DFT results

1. orthorhombic Gd$_{2}$LuTiO$_{5}$N (space group Cmc2$_{1}$): DFT-r2SCAN bulk modulus K 148 GPa
2. (0001)-oriented hexagonal Dy$_{3}$Co$_{11}$B$_{4}$ surface (space group P6/mmm): PET-MAD, on structures that it relaxed and DFT didn't (remark: on the Co side of (0001), with the saddle 0.63 eV below the gas) NH$_{3}$ dissociation barrier starting from the gas-phase molecule, with energies and relaxed structures from a machine-learned interatomic potential 0.00 eV
3. YBiO4 (space group I41/a): r²SCAN+rVV10 heat of formation -2.3 eV per atom
4. triclinic YBi$_{11}$W$_{4}$Te$_{4}$O$_{42}$ (space group P1), neutral V$_{O}$, O-rich: r²SCAN+U ΔE$_{f}$ 1.5 eV
5. orthorhombic Mn$_{2}$Ir$_{3}$PdAu (space group Cmmm): DFT-r2SCAN net magnetization 0.0 μB/atom
6. trigonal LiMn$_{3}$Nb$_{8}$O$_{16}$ (space group P3m1): DFT-r2SCAN mass density 5.65 g/cm3, ΔE vs. competing phases 63 meV/atom, energy of cohesion 6.30 eV per atom, Fermi-level density of states 0.13 per eV per atom
7. tetragonal CsN$_{3}$: DFT-r2SCAN bulk modulus K 18 GPa; vs expt.: bulk modulus 18 GPa
8. pyrophanite (MnTiO$_{3}$) (space group R$\bar{3}$), (0001) slab, slab: large: the study of adsorption in HSE06+D4 (starting from r²SCAN's structures) E$_{ads}$ of OH (HSE06+D4) 0.61 eV
9. (310)-oriented cubic Nb$_{3}$Al$_{2}$C surface (space group P4$_{1}$32): DFT-r2SCAN surface energy 2.6 J/m2
10. orthorhombic Na$_{2}$RuNbO$_{6}$ (space group I2$_{1}$2$_{1}$2$_{1}$): DFT-r2SCAN mass density 4.13 g/cm3, energy of cohesion 5.16 eV per atom
11. Sc5ZrGe3Se3 (space group Cm): DFT-HSE06 volume 21 Å^3/atom
12. orthorhombic BaGaAlSe$_{4}$ (space group I222): HSEsol calculated lowest direct bandgap 3.53 eV, calculated band gap including spin-orbit coupling 3.21 eV, mass density 4.66 g/cm3, ΔE vs. competing phases 11 meV/atom
13. (001)-oriented monoclinic Bi$_{4}$Cu$_{4}$O$_{4}$S$_{5}$ surface (space group P2/m): r²SCAN+rVV10 surface energy 0.4 J/m2
14. (010)-oriented monoclinic LaTaO$_{4}$ surface (space group C2/c), atoms: as cut, against: InP: DFT-r2SCAN semilocal ionisation potential IP = E$_{vac}$ − E$_{V}$ 7.27 eV, electron affinity E$_{ea}$ calculated with a semilocal XC functional 2.67 eV, conduction band offset relative to InP (semilocal DFT) 1.66 eV, semilocal valence band offset (hole barrier) from InP 1.91 eV, lowest charge injection barrier from InP with no hybrid-functional correction 1.66 eV
15. (010)-oriented triclinic SiC$_{2}$H$_{4}$F$_{4}$ surface (space group P$\bar{1}$): r²SCAN+rVV10 surface energy 0.1 J/m2
16. cubic Ba$_{2}$CdSeO$_{6}$ (space group Fm$\bar{3}$m): DFT-r2SCAN high-frequency dielectric constant ε$_{∞}$ (r2SCAN) 4.72
17. (100)-oriented monoclinic Cu$_{2}$PdO$_{4}$ surface (space group C2/m), slab: large: DFT-r2SCAN r²SCAN adsorption energy of F 2.27 eV
18. (103)-oriented tetragonal MgIr$_{2}$Al surface (space group P4/mmm): DFT-r2SCAN E$_{vac}$ − E$_{F}$ 4.4 eV
19. cubic RaBa$_{3}$O$_{4}$ (space group Pm$\bar{3}$m): DFT (LDA) heat of formation -2.8 eV per atom
20. C40 TaSi$_{2}$ (space group P6$_{2}$22): DFT-r2SCAN mass density 9.11 g/cm3, ΔE vs. competing phases -104 meV/atom, energy of cohesion 6.22 eV per atom, Fermi-level density of states 0.31 per eV per atom; vs expt.: density 9.1 g/cm³ (ceramic, 298 K)
21. trigonal VO$_{2}$F (space group P3$_{1}$21): DFT-HSE06 net magnetization 0.0 μB/atom
22. monoclinic Th$_{2}$Te$_{3}$Se (space group P2$_{1}$/m): DFT-HSE06 calculated energy band gap 0.5 eV
23. triclinic Hf$_{2}$ON$_{2}$ (space group P1): DFT-r2SCAN mass density 10.49 g/cm3, ΔE vs. competing phases -3 meV/atom, energy of cohesion 7.50 eV per atom
24. KCa6V4O17 (space group C2/m): r²SCAN+U heat of formation -2.8 eV per atom
25. KGdSiO4 (space group Pnma): DFT-r2SCAN mass density 4.61 g/cm3, ΔE vs. competing phases 33 meV/atom, energy of cohesion 6.12 eV per atom
26. (0001)-oriented hexagonal Tb$_{2}$Tc$_{3}$Ga surface (space group P6$_{3}$/mmc): RPBE energy of oxygen adsorption with the revised Perdew–Burke–Ernzerhof (RPBE) functional -0.89 eV, energy of nitrogen adsorption with the revised Perdew–Burke–Ernzerhof (RPBE) functional -1.32 eV, RPBE adsorption energy of N relative to that of O -0.43 eV
27. triclinic Tl$_{8}$Al$_{4}$Si$_{2}$Te$_{3}$Se$_{11}$ (space group P1): r²SCAN+rVV10 bulk modulus K 21 GPa
28. tetragonal HfAl$_{2}$ (space group I4$_{1}$/amd): DFT-r2SCAN calculated energy band gap 0.0 eV
29. Hf3Ni2Si (space group Cmcm): DFT-r2SCAN mass density 11.38 g/cm3, energy of cohesion 6.12 eV per atom, Fermi-level density of states 0.791 per eV per atom
30. Cs5Na13(BO3)6 (space group P1): DFT-r2SCAN volume 14 Å^3/atom
31. trigonal TiSeS (space group P$\bar{3}$m1): r²SCAN+rVV10 mass density 4.24 g/cm3, ΔE vs. competing phases -2 meV/atom, energy of cohesion 4.98 eV per atom, Fermi-level density of states 0.12 per eV per atom
32. rhombohedral TlFe(CO$_{3}$)(SeO$_{3}$) (space group R3): r²SCAN+U+rVV10 calculated lowest direct bandgap 2.51 eV